{"compound": "CsCaCrCl6", "space_group": "P312", "method": "r2SCAN+U+rVV10", "electron density of states mass [m_e]": 9.8, "effective density of conduction states at 300 K [per cm³]": 7.7e+20, "distance to the next conduction band of its spin [eV]": 0.00, "distance to the conduction bottom of the other spin [eV]": 1.34, "hole mass [m_e]": 15, "hole density of states mass [m_e]": 7.6}
{"compound": "RbPdCr2O8", "space_group": "P-3", "method": "r2SCAN", "electron density of states mass [m_e]": 6.7, "effective density of conduction states at 300 K [per cm³]": 4.3e+20, "distance to the next conduction band of its spin [eV]": 0.15, "hole mass [m_e]": 5.5, "hole density of states mass [m_e]": 7.4, "effective density of valence states at 300 K [per cm³]": 5e+20}
{"compound": "HgScCl3", "space_group": "R-3", "method": "r2SCAN+rVV10", "electron density of states mass [m_e]": 11, "effective density of conduction states at 300 K [per cm³]": 9.1e+20, "distance to the next conduction band [eV]": 0.00, "hole mass [m_e]": 0.70, "hole density of states mass [m_e]": 1.4, "effective density of valence states at 300 K [per cm³]": 4e+19}
{"compound": "Sr2Ni(SeO3)3", "space_group": "P-1", "method": "r2SCAN+U", "electron density of states mass [m_e]": 4.9, "effective density of conduction states at 300 K [per cm³]": 2.7e+20, "distance to the next conduction band of its spin [eV]": 0.02, "hole mass [m_e]": 16, "hole density of states mass [m_e]": 7.8, "effective density of valence states at 300 K [per cm³]": 5.4e+20}
{"compound": "As2TeSe2", "space_group": "C2/m", "method": "r2SCAN+rVV10", "electron density of states mass [m_e]": 0.57, "effective density of conduction states at 300 K [per cm³]": 1.1e+19, "distance to the next conduction band [eV]": 0.33, "hole mass [m_e]": 0.52, "hole density of states mass [m_e]": 0.92, "effective density of valence states at 300 K [per cm³]": 2.2e+19}
{"compound": "Na2In2B2P4O16(OH)2", "space_group": "P21/c", "method": "r2SCAN", "electron density of states mass [m_e]": 0.59, "effective density of conduction states at 300 K [per cm³]": 1.1e+19, "distance to the next conduction band [eV]": 0.25, "hole mass [m_e]": 5.5, "hole density of states mass [m_e]": 10, "effective density of valence states at 300 K [per cm³]": 8e+20}
{"compound": "Ba2PaSb3", "space_group": "C2/m", "method": "r2SCAN+rVV10", "electron density of states mass [m_e]": 1.4, "effective density of conduction states at 300 K [per cm³]": 4.3e+19, "distance to the next conduction band [eV]": 0.05, "hole mass [m_e]": 1.5, "hole density of states mass [m_e]": 3.5, "effective density of valence states at 300 K [per cm³]": 1.6e+20}
{"compound": "PbMgHg2F8", "space_group": "P2/m", "method": "r2SCAN", "electron density of states mass [m_e]": 2.8, "effective density of conduction states at 300 K [per cm³]": 1.2e+20, "distance to the next conduction band [eV]": 1.31, "hole mass [m_e]": 2.8, "hole density of states mass [m_e]": 4.3, "effective density of valence states at 300 K [per cm³]": 2.3e+20}
{"compound": "CaAl2Cl8", "space_group": "I41/acd", "method": "r2SCAN+rVV10", "electron density of states mass [m_e]": 0.47, "effective density of conduction states at 300 K [per cm³]": 8.2e+18, "distance to the next conduction band [eV]": 0.18, "hole mass [m_e]": 5.3, "hole density of states mass [m_e]": 7.8, "effective density of valence states at 300 K [per cm³]": 5.4e+20}
{"compound": "C11H9N3O2S", "space_group": "P21", "method": "r2SCAN+rVV10", "electron density of states mass [m_e]": 3.7, "effective density of conduction states at 300 K [per cm³]": 1.8e+20, "distance to the next conduction band [eV]": 0.06, "hole mass [m_e]": 3.4, "hole density of states mass [m_e]": 5.4, "effective density of valence states at 300 K [per cm³]": 3.1e+20}
{"compound": "K2PrCl5", "space_group": "Pnma", "method": "r2SCAN+rVV10", "electron density of states mass [m_e]": 4.8, "effective density of conduction states at 300 K [per cm³]": 2.6e+20, "distance to the next conduction band [eV]": 0.00, "hole mass [m_e]": 4.5, "hole density of states mass [m_e]": 8.3, "effective density of valence states at 300 K [per cm³]": 6e+20}
{"compound": "Rb2Eu2SbAs", "space_group": "P4mm", "method": "r2SCAN+rVV10", "electron density of states mass [m_e]": 1.0, "effective density of conduction states at 300 K [per cm³]": 2.6e+19, "distance to the next conduction band of its spin [eV]": 0.07, "distance to the conduction bottom of the other spin [eV]": 0.17, "hole density of states mass [m_e]": 36, "effective density of valence states at 300 K [per cm³]": 5.4e+21}
{"compound": "Ca2AgO2(AsO4)", "space_group": "Cmc21", "method": "r2SCAN", "electron density of states mass [m_e]": 9.6, "effective density of conduction states at 300 K [per cm³]": 7.4e+20, "distance to the next conduction band [eV]": 0.00, "hole mass [m_e]": 3.5, "hole density of states mass [m_e]": 3.0, "effective density of valence states at 300 K [per cm³]": 1.3e+20}
{"compound": "RbNaSnF6", "space_group": "P-31c", "method": "r2SCAN", "electron density of states mass [m_e]": 0.73, "effective density of conduction states at 300 K [per cm³]": 1.6e+19, "distance to the next conduction band [eV]": 0.51, "hole density of states mass [m_e]": 40, "effective density of valence states at 300 K [per cm³]": 6.4e+21, "distance to the next valence band [eV]": 0.00}
{"compound": "CaInMo2O8", "space_group": "I-4", "method": "r2SCAN+U", "electron density of states mass [m_e]": 11, "effective density of conduction states at 300 K [per cm³]": 8.8e+20, "distance to the next conduction band of its spin [eV]": 0.00, "hole mass [m_e]": 4.3, "hole density of states mass [m_e]": 6.7, "effective density of valence states at 300 K [per cm³]": 4.3e+20}
{"compound": "Ba2InSbS5", "space_group": "Cmc21", "method": "r2SCAN+rVV10", "electron density of states mass [m_e]": 0.61, "effective density of conduction states at 300 K [per cm³]": 1.2e+19, "distance to the next conduction band [eV]": 0.00, "hole mass [m_e]": 0.86, "hole density of states mass [m_e]": 1.5, "effective density of valence states at 300 K [per cm³]": 4.7e+19}